{"compound": "ordered Mo₀.₅W₀.₅S₂", "system": "isolated sheet", "method": "optB86b-vdW", "remark": "doubtful: it includes the strain energy of another functional's geometry", "mixing energy relative to isostructural WS₂ and MoS₂ sheets [meV/atom]": -2.180}
{"compound": "ordered Mo₀.₇₅W₀.₂₅S₂", "system": "isolated sheet", "method": "revPBE", "remark": "doubtful: it includes the strain energy of another functional's geometry", "mixing energy relative to isostructural WS₂ and MoS₂ sheets [meV/atom]": -1.658}